DFT results

[PET-OMat-S (machine-learned potential)] monoclinic Sn₃PbGe₄Si₄ (No. 8), uniaxially strained by -0.5% along [010]: atomic volume = 26.7 Å3/atom
[LDA] PtSSe, isolated sheet: computed direct gap Eg,dir = 1.534 eV
[PBEsol] tetragonal Sc₂InN₃ (No. 123): polycrystalline shear modulus in the Voigt-Reuss-Hill approximation = 132.7 GPa, Young's modulus E in the Hill approximation = 325.9 GPa, elastic stiffness c11 = 401.0 GPa, elastic stiffness c12 = 86.21 GPa, elastic stiffness c13 = 122.0 GPa
[LDA] GeSi2O6 (C2), +1.6% uniaxial strain along [100] (remark: doubtful): hole eff. mass (directional harmonic avg.) = 2.986 m0
[GFN1-xTB (tight binding)] monoclinic ordered Ge₀.₅Si₂.₅N₄ (No. 6), +1% biaxial strain parallel to (001): energy relative to the unstrained structure = 2.288 meV atom⁻¹, average in-plane stress (tensile positive) = 3.145 GPa
[HSE06@PBE] In2AlGaO6 (R3), +2% biaxial strain in the (0001) plane: computed direct gap Eg,dir = 3.533 eV
[PBEsol] trigonal Mg₃CdZn₂O₆ (No. 156), at a pressure of 5 GPa: atomic volume = 9.8 Å3/atom
[revPBE] tetragonal ordered Cd₀.₅Hg₀.₅Se (No. 115): atomic volume = 31.5 Å3/atom